With r2SCAN, we obtain for Be1 Os3 (space group P6<sub>3</sub>/mmc, #194) a magnetic moment per atom of 0.0 μ_B/atom.